DFT results

Task: estimate the HSE result for chromium substituting for titanium in tetragonal STO (space group I4/mcm) (charge -1, spin 3/2, about C1 symmetry, nucleus: Ti with 6 O at 1.91 to 2.02 Å, 3.88 Å from the atom with the most spin, mean of 3 alike) (remark: hardly checked against measurements for such a metal; some of the distortion may be the host's own; its structure isn't quite that of the measured centre).
Answer: smallest-magnitude principal value of the ⁴⁷Ti hyperfine tensor 0.82 MHz, ⁴⁷Ti hyperfine matrix eigenvalue with the second-largest absolute value 0.87 MHz, ⁴⁷Ti hyperfine matrix eigenvalue with the largest absolute value 0.89 MHz and core-polarization (CP) term of the ⁴⁷Ti contact hyperfine interaction 0.17 MHz